Calculated properties

Crystal	Space group	System	Functional	Remark	Result
cassiterite (stannic oxide)	-	Hg dopant on a Sn site, spin state with total moment 1 μB for defect charge +1 and 2 μB for defect charge 0	HSE06 hybrid DFT	such values missed their lab check	emission bandwidth at 0 K for electron capture by a center of charge +1 0.57 eV
anatase TiO2	I41/amd	Fe on Ti's site, net spin 3 μB at charge +1 and 4 μB at charge 0	HISS	the same atoms are lower as another defect; such values missed their lab check	emission bandwidth at 0 K for electron capture by a center of charge +1 0.70 eV
4H-silicon carbide	P63mc	Cl–vacancy defect pair (Cl_C–v_Si), hk configuration, C(h) and Si(k) sites, total magnetic moment 1 μ_B for q = 0 and 0 μ_B for q = -1	r2SCAN meta-GGA	such values missed their lab check	emission bandwidth at 0 K for electron capture by a center of charge 0 0.39 eV; spectral width of the emission at T = 0 K (h⁺ capture, initial q = -1) 0.31 eV
rutile germanium oxide	-	Ni dopant on a Ge site, spin state with total moment 1 μB for defect charge -1 and 2 μB for defect charge -2	DD-r2SCAN	a lower electronic state was found; such values missed their lab check	emission bandwidth at 0 K for electron capture by a center of charge -1 0.71 eV; spectral width of the emission at T = 0 K (h⁺ capture, initial q = -2) 0.63 eV